Computed values

chalcopyrite InGaP2, wavelength: 470, thickness: 400, diameter: 20, bias: 0.8, gap: HSE06, bands: semilocal
functional: HSE06, with r2SCAN's spin-orbit correction
computed bandgap of the photodiode absorber: 1.94 eV

monoclinic LuYGaSbO7 (C2/c, No. 15), wavelength: 248, thickness: 2000, diameter: 50, bias: 3, gap: HSE06, bands: semilocal, hole mobility: 2.5
functional: HSE06, with r2SCAN's spin-orbit correction
remark: with an input set by hand
computed bandgap of the photodiode absorber: 4.81 eV

Ca2ScIn2GaO8 (C2/m)
functional: HSE06, with r2SCAN's spin-orbit correction
computed bandgap of the photodiode absorber: 3.94 eV

triclinic Ge8Se7S (P-1, No. 2)
functional: HSE06, with r2SCAN's spin-orbit correction
computed bandgap of the photodiode absorber: 1.39 eV

triclinic Sb8Se3S9 (P-1, No. 2)
functional: HSE06, with r2SCAN's spin-orbit correction
computed bandgap of the photodiode absorber: 1.63 eV

tetragonal zirconium orthogermanate (I4_1/a, No. 88), wavelength: 193, thickness: 1200, diameter: 40, bias: 3, gap: HSE06, bands: semilocal
functional: HSE06, with r2SCAN's spin-orbit correction
computed bandgap of the photodiode absorber: 5.77 eV

orthorhombic BaGe2PN5 (P2_12_12_1, No. 19), wavelength: 248, thickness: 2000, diameter: 50, bias: 3, gap: HSE06, bands: semilocal
functional: HSE06, with r2SCAN's spin-orbit correction
computed bandgap of the photodiode absorber: 3.83 eV

ZrSnO4 (Pca21), wavelength: 193, thickness: 1200, diameter: 40, bias: 3, gap: HSE06, bands: semilocal
functional: HSE06, with r2SCAN's spin-orbit correction
computed bandgap of the photodiode absorber: 4.60 eV